Calculated properties

Task: estimate the vdW-DF2 result for CH3 adsorbed on the bare (110) facet of Mo (coverage 0.89 × 10¹⁴ cm⁻², molecular state).
Answer: d_min(C_ads-Mo_surf) 2.36 Å